Simulation summary

Q: What does DFT (r2SCAN) give for a Ga atom (bonded to 4 O; 3.95 Å from the defect) at interstitial H (charge +1; as a hydroxyl; nearest metals In at 2.4 Å, Ga at 2.5 Å, In at 2.6 Å, Ga at 3.0 Å and Ga at 3.4 Å) in In-Ga-O in the amorphous phase (In:Ga at. ratio 1:5) (remark: such values missed their lab check; a learned potential made the glass; the sign means little, as η is near 1)?
A: The ⁷¹Ga NMR quadrupolar coupling parameter C_Q is -3.1 MHz and the EFG asymmetry parameter η is 0.94.